DFT results

According to transition-state theory with Eckart tunneling on PBE0-D3(BJ)//ωB97X-D3(BJ), the gas-phase formation of MoHCl4 and SiH3SiH2Cl from MoCl5 and Si2H6 via ligand exchange (remark: not checked against measurements) has a log10 of the rate constant in cm³ molecule⁻¹ s⁻¹ (100 °C, high-pressure limit) of -20.9, a log10 of the rate constant in cm³ molecule⁻¹ s⁻¹ (200 °C, high-pressure limit) of -19.6, a log10 of the rate constant in cm³ molecule⁻¹ s⁻¹ (300 °C, high-pressure limit) of -18.7 and a log10 of the rate constant in cm³ molecule⁻¹ s⁻¹ (400 °C, high-pressure limit) of -18.1.
According to r²SCAN with semicore states, an O atom (bonded to 3 Ga at 1.87 to 1.91 Å) (the lower in coupling of 2 such) in Ga2O3 (amorphous) (defect-free, melt-quenched sample 4) (remark: such values missed their lab check; a learned potential made the glass) has a quadrupole coupling C_Q of ¹⁷O of 5.09 MHz.
According to r2SCAN, an In atom (with a share of the trapped electrons; neighbours O at 2.16, 2.18, 2.23 and 2.32 Å; nearest metal In at 2.94 Å; 2.05 Å from the defect) at an O vacancy (charge 0; the missing O was bonded to 4 In; nearest metals In at 1.7 Å, In at 2.1 Å, In at 2.5 Å, In at 2.6 Å and Ga at 3.8 Å) in amorphous indium gallium oxide with an atomic In:Ga ratio of 1:1 (remark: such values missed their lab check, which had only other elements; a learned potential made the glass; includes a lasting rearrangement of the glass) has a quadrupole coupling C_Q of ¹¹⁵In of 328 MHz and a field-gradient asymmetry η of 0.22.
According to harmonic transition-state theory on r²SCAN+rVV10//rev-vdW-DF2, SiH3SiHSiH3* dissociation to SiH3SiH* + SiH3* on TaSi2(10-12)-Si (remark: the same calculation in rev-vdW-DF2 missed its lab check on barriers; the saddle has no imaginary mode on a rigid slab; the saddle is mainly another motion than the bond's breaking; further bonds break past the saddle) has a log10 of the backward rate constant in s⁻¹ (300 °C, per site at unit coverages) of 2.8.
At the RPBE ΔSCF on r²SCAN+rVV10 geometries level, an O atom (bonded to C and Hf; accepting an H bond from O; one of 4 alike) of intact adsorbed Hf(OMe)4 on TiN(111) covered by 2/3 ML O + 1/3 ML OH, both on the N sites that continue the bulk lattice (adsorbate coverage of 1.08 per nm²) (remark: not checked against measurements; an idealized termination; the hole is probably overscreened in this small cell) shows a core-level O 1s binding-energy shift (relative to O bonded to C and Hf in gaseous Hf(OMe)4, after adding the adsorbate-free surface's work function) of -0.75 eV.
At the PBE0-D3(BJ)//ωB97X-D3(BJ) level, the abstraction Al(CH3)3(g) + OH(g) → Al(CH2)(CH3)2(g) + H2O(g) shows a reaction enthalpy at 298 K of -78.9 kJ/mol.
According to a collision-limit estimate on r²SCAN-D4//PBE0-D3(BJ), the gas-phase reaction NbCl5(SMe2) → NbCl5 + Me2S (remark: not checked against measurements) has a log10 of an upper bound on the high-pressure rate constant in s⁻¹ (200 °C) of 9.4, a log10 of an upper bound on the high-pressure rate constant in s⁻¹ (300 °C) of 10.9 and a log10 of an upper bound on the high-pressure rate constant in s⁻¹ (400 °C) of 11.9.
At the HSE06-D3(BJ)//r²SCAN+rVV10 level, the reaction BH3(g) + H* → BH2* + H2(g) (exchange with a surface group; the two bonds swap partners) at a surface Si atom on H-terminated Si(001)-(2×1) under −1.5% biaxial strain (2.29 nm² slab cell) (remark: not checked against measurements) shows an adsorption energy before reaction (negative if bound) of -0.93 eV, a reaction energy (from the separated reactants to the separated products) of -0.05 eV, a reaction energy (from the separated reactants to the adsorbed products, before desorption) of -0.09 eV and a desorption energy of the gaseous product of 0.04 eV.
At the transition-state theory on rev-vdW-DF2//r²SCAN+rVV10 level, the reaction O-H* + AlMe3 → O-AlMe2* + CH4 (first ligand exchange) on hydroxylated alpha-Al2O3 (0001) surface with 15.3 bridging OH groups per square nanometre (1.37 nm² slab cell) (remark: r2SCAN+rVV10 missed its lab check on barriers) shows a log10 of the rate of crossing the barrier in s⁻¹ (from the gas at 1 Torr, per free site, 300 °C) of 4.2, a log10 of the rate of crossing the barrier in s⁻¹ (from the gas at 1 Torr, per free site, 400 °C) of 3.3, a log10 of the rate constant of crossing the barrier in s⁻¹ (from the adsorbed state, 100 °C) of 3.0, a log10 of the rate constant of crossing the barrier in s⁻¹ (from the adsorbed state, 200 °C) of 5.0, a log10 of the rate constant of crossing the barrier in s⁻¹ (from the adsorbed state, 300 °C) of 6.3 and a log10 of the rate constant of crossing the barrier in s⁻¹ (from the adsorbed state, 400 °C) of 7.3.
At the rev-vdW-DF2//r²SCAN+rVV10 level, hydroxylated wurtzite ZnO(0001), with 5.6 bridging OH per nm², after replacing 5.5 OH per nm² by F (1.08 nm² cell) (remark: the polar slab has an unscreened field) shows a shift of the vacuum level from the unmodified surface (against the potential deep in the slab) of 2.54 eV.
According to HSE06, a Si vacancy near the heterointerface of Si0.75Ge0.25 coherently grown on Si(001) (d = 3.4 Å into Si from interface 1, 4 bonded Si neighbours) (remark: one site in one model) has a net spin moment (charge state -1) of 1 μB, a shortest distance across the vacancy, Si-Si (charge state -1) of 2.76 Å and a largest Hirshfeld spin of one atom, on Si (charge state -1) of 0.24 μB.
According to detailed balance with unit sticking on optB88-vdW//rev-vdW-DF2, SiCl3I adsorbed on Si-terminated MnP-type RhSi(011) (axes b < a < c) (remark: the same calculation in rev-vdW-DF2 missed its lab check on binding energies) has a log10 of the desorption rate constant in s⁻¹ (200 °C) of 9.2, a log10 of the desorption rate constant in s⁻¹ (300 °C) of 10.4 and a log10 of the desorption rate constant in s⁻¹ (400 °C) of 11.2.